Calculated properties

Cr4Fe2AlGa (#59) was studied in r2SCAN, where its cell volume per atom equals 11.4 Å^3/atom.
Sr2CoGe6 (C2/m) was studied in PBE, where its largest local magnetic moment (spin contribution) equals 0.000 Bohr magnetons.
Cd5HgO6 (#12) (+1.6% biaxial strain in the (001) plane, other dimensions held) was studied in optB88-vdW, where its electronic DOS in a window of about ±0.4 eV centered on the Fermi energy equals 0.320 states/eV per atom, its strain energy equals 6.892 meV/atom and its average of the two in-plane principal stresses (tension taken as positive) equals 4.868 GPa.
Within SevenNet-0 (machine-learned potential), Sc6In2ON (#123) (remark: without LO-TO splitting) is found to have an ω_max(Γ) of 455 cm^-1.